DFT results

Compound	Space group	Functional	Remark	E − E(Pmm2 ordering) [meV atom⁻¹]
W$_{2}$S$_{3}$Se	P2$_{1}$/m	LDA	doubtful: it includes the strain energy of another functional's geometry	-0.379
In$_{3}$Al$_{3}$P$_{3}$Sb$_{2}$As	Amm2	SCAN	doubtful: it includes the strain energy of another functional's geometry	-7.153